Calculated properties

PBE predicts that MnCoNi₆ (P4/mmm) (-1.6% isotropic strain within the (001) plane) has a net magnetic moment μ of 1.08 μ_B/atom.
r²SCAN gives Sc₂FeNiO₆ (P2₁/c) a net magnetic moment μ of 0.00 μ_B/atom.
PBE+U gives NiB₂O₄F (P3₂) a net magnetic moment μ of 0.19 μ_B/atom.
WC gives a two-dimensional structure of CrTe₂ (chromium ditelluride) a net magnetic moment μ of 0.79 μ_B/atom.
r²SCAN gives BaCoMn₂O₆ (C2/m) a net magnetic moment μ of 0.90 μ_B/atom.
r2SCANh predicts that VTaO4 (Cmc21) (remark: not the ground state) has a net magnetic moment μ of 0.33 μ_B/atom.
rVV10 predicts that Fe₄Co₃Ni (I4/mmm) has a net magnetic moment μ of 2.08 μ_B/atom.
PBE gives Sr₂NiTeO₆ (P4/mcc) (remark: not the ground state) a net magnetic moment μ of 0.15 μ_B/atom.